Calculated properties

Task: estimate the DFT (r2SCAN) result for an O atom (bonded to 3 In and 1 Zn; 2.95 Å from the defect) at an O vacancy holding one H (charge +1; as H on metal; the missing O was bonded to 1 In and 2 Ga; nearest metals Ga at 1.6 Å, In at 2.5 Å, Ga at 2.8 Å, Ga at 2.8 Å and In at 3.2 Å) in amorphous oxide with a metal composition of In:Ga:Zn = 2:3:1 (remark: such values missed their lab check; a learned potential made the glass; includes a lasting rearrangement of the glass).
Answer: quadrupole coupling C_Q of ¹⁷O 2.61 MHz and field-gradient asymmetry η 0.60

Q: What does DFT (r2SCAN) give for an O atom (of a hydroxyl; neighbours Zn at 2.06 Å (which has 4 O), Zn at 2.09 Å (4 O), In at 2.27 Å (4 O); H at 0.987 Å; 0.99 Å from the defect) at an O vacancy holding two H (charge +2; as one H on metal and a hydroxyl; the missing O was bonded to 2 In, 1 Ga and 1 Zn; nearest metals In at 2.2 Å, Zn at 2.2 Å, In at 2.3 Å, Ga at 2.3 Å and In at 3.4 Å) in amorphous In-Ga-Zn oxide (In:Ga:Zn = 5:1:3) (remark: such values missed their lab check; a learned potential made the glass)?
A: The quadrupole coupling C_Q of ¹⁷O is -4.83 MHz and the field-gradient asymmetry η is 0.30.

Q: What does HSE06 on r2SCAN geometries give for an O atom (bonded to 3 In and 1 Ga; 3.07 Å from the defect) at an O vacancy holding one H (charge -1; as H on metal; the missing O was bonded to 2 In and 2 Ga; nearest metals Ga at 1.9 Å, In at 2.1 Å, In at 2.2 Å, Ga at 2.3 Å and Ga at 3.6 Å) in amorphous In-Ga oxide (In:Ga = 1:1) (remark: such values missed their lab check; a learned potential made the glass; metals trap two of the electrons, and in HSE06 such forms are almost never as stable as charge +1; the sign means little, as η is near 1)?
A: The quadrupole coupling C_Q of ¹⁷O is 2.08 MHz.

Task: estimate the LAK on r2SCAN geometries result for an O atom (bonded to 3 Ga; 3.49 Å from the defect) at interstitial H (charge -1; as a hydroxyl; nearest metals Zn at 2.5 Å, Ga at 2.5 Å, Ga at 2.5 Å, Ga at 2.6 Å and Ga at 2.8 Å) in amorphous GaZnO_x (Ga/Zn = 5/1) (remark: such values missed their lab check; a learned potential made the glass; metals trap two of the electrons; includes a lasting rearrangement of the glass).
Answer: quadrupole coupling C_Q of ¹⁷O 4.00 MHz